{"formula": "F on O's site in amorphous InGaZnO4 of low density (4.75 g/cm³)", "case": "at an O site originally bonded to Ga at 1.86 Å, Ga at 1.89 Å, In at 2.23 Å", "xc": "HSE06 (relaxed in HSE06)", "remark": "a learned potential made the glass; not checked against measurements; one site in one model", "E_CBM - E(+/−) [eV]": -0.36}